Computed values

formula, case, functional, remark, result
aqueous cleavage of the Si-F bond of Si(OSiH3)3-F (a cluster model of fluorinated SiO2) by H3PO4, "3 additional explicit water molecules, 1 M etchant, associative mechanism", PBE0-D3(BJ)/SMD//B3LYP-D4, "this method missed its lab check; in ωB97M-V/SMD it lies below a neighboring minimum, so is no barrier from that side", G(TS1) − G(separated reactants) for Si–O formation at 25 °C 50.2 kJ mol⁻¹
ZrSiO4 (amorphous), "reaction Si-O + H2O → Si-OH + H-O of one molecule with one Si-O bond, reactant state with the molecule adjacent to one representative 1.58 Å bond, target Si linked to 4 O, leaving-group O linked to 1 Si and 1 Zr at 140° to that bond", r2SCAN+rVV10, a learned potential made the glass; other bonds change too, Bader charge on Si at the site of attack 3.24 e; QTAIM charge of the leaving O atom -1.46 e; net Bader charge on the reacting molecule's O -1.31 e; Bader charge of the transferred hydrogen 0.65 e
gaseous AgI, name: silver monoiodide, B2GP-PLYP-D3(BJ)//ωB97X-D3(BJ), "not checked against measurements; probably a little low, as the bonds to iodine come out too short", EA_vert 1.42 eV; anion vertical electron detachment energy (VEDE) 1.60 eV
ZrCp(NMe2)3 adsorbed on bare Cu2O(111), "coverage 0.81 per nm², intact", rev-vdW-DF2//r2SCAN+rVV10, "not checked against measurements; partly dissociated, with a bond stretched by over 18%; distant slab atoms move, so it may depend on the cell's size; the surface is metastable, as it has a lower form", adsorption energy (negative if bound) -2.57 eV
single molybdenum adatom on Co(0001) whose surface layer is a quarter Ni, -, transition-state theory on r2SCAN+rVV10 with RPBE's prefactor, not checked against measurements; functionals disagree on its spin; the added element's arrangement is assumed, per-path rate constant for hopping in the lowest-barrier direction at 25 °C 6.6e+07 s⁻¹; per-path rate constant for hopping in the lowest-barrier direction at 100 °C 5.6e+08 s⁻¹; per-path rate constant for hopping in the lowest-barrier direction at 250 °C 6.3e+09 s⁻¹; per-path rate constant for hopping in the lowest-barrier direction at 400 °C 2.4e+10 s⁻¹
electron-induced heterolytic cleavage CuClBr → CuBr⁺ + Cl⁻ in the gas phase, -, ωB97M-V//ωB97X-D3(BJ), not checked against measurements, thermodynamic threshold energy at 0 K 8.41 eV
hydroxyl-covered (0001) face of alpha-Al2O3 bearing 15.3 bridged OH groups per square nanometre, "C atom (bonded to H, O and 2 C; C-O 1.41 Å, C-C 1.52 Å) of intact adsorbed Ti(OiPr)4, adsorbed at an areal density of 0.73/nm²", HSE06 ΔSCF on r2SCAN+rVV10 geometries, not checked against measurements, "core-level C 1s binding-energy shift (relative to C bonded to H, O and 2 C in gaseous Ti(OiPr)4) -0.17 eV"
gas-phase dissociation BF2(OH2)⁻ (in loosely held pieces) → BF(OH2)⁻ (as loosely held pieces) + F, -, ωB97M-V//ωB97X-D3(BJ), not checked against measurements, D(0 K) 4.27 eV
amorphous In-Ga-Zn oxide (In:Ga:Zn = 1:1:4), "In atom (bonded to 5 O at 2.08 to 2.31 Å), defect-free, quenched sample 2", r²SCAN, "such values missed their lab check, which had only other elements; a learned potential made the glass", ¹¹⁵In quadrupolar coupling constant C_Q -211 MHz; asymmetry parameter of the nuclear quadrupole interaction 0.85
"bare Si(100), with buckled dimers (p(2×2))", "band of the antisymmetric C-H stretch of CH3 bonded to Si (6 modes per cell) at the reacting site after the step SiMe3Cl → SiMe3* + Cl*, 1.2 nm² cell", rev-vdW-DF2, the product may have lower forms, harmonic vibrational frequency (intensity-weighted average) 2995 cm-1
loss of Cl from Al(N(CH3)2)Cl* forming Al(N(CH3)2)* and Cl* over Al3Ti(110) (Al-terminated), -, rev-vdW-DF2, this method missed its lab check; the top lies below the separated reactants or products, energy barrier for the surface reaction from the adsorbed initial state 0.84 eV
clean W(110) surface, "full inhibitor layer of aniline (bound by aniline → C6H6N* + ½ H2), 2.0 molecules per nm² in a 1.48 nm² surface cell", r2SCAN+rVV10, the full layer's count is a toss-up, work function (WF) 3.20 eV